Calculated properties

compound  space group  method  result
BaAl2Te2Se2  Cccm  r²SCAN and r²SCAN+rVV10  high-frequency dielectric constant ε∞ 5.45; ε_ion 3.68; optical index n 2.33; birefringence Δn 0.271; reflectance in the transparent region below the gap 0.160; optical polarizability 32.1 Å³ per formula unit
LiErO2  P2_1/c  r²SCAN  high-frequency dielectric constant ε∞ 3.47; ε_ion 9.63; optical index n 1.86; birefringence Δn 0.029; reflectance in the transparent region below the gap 0.091; optical polarizability 5.37 Å³ per formula unit
CdBeTe2  Pmn2_1  HSE  high-frequency dielectric constant ε∞ 7.10; optical index n 2.66; birefringence Δn 0.098; reflectance in the transparent region below the gap 0.206; optical polarizability 17.8 Å³ per formula unit
AgSbS3  R-3  r²SCAN and r²SCAN+rVV10  high-frequency dielectric constant ε∞ 9.96; ε_ion 4.72; optical index n 3.16; birefringence Δn 0.761; reflectance in the transparent region below the gap 0.269; optical polarizability 19.5 Å³ per formula unit